Simulation summary

ordered Ti4Si0.5Ge0.5C2S [Imm2, orthorhombic] | SevenNet-l3i5 (machine-learned potential) | E_form: -1.11 eV/atom